First-principles data

Q: What does PET-OMat-S (machine-learned potential) give for As5Ga5InSb in P3m1, trigonal?
A: The min. optical phonon freq. at Γ (imag. as negative) is 30.59 cm-1.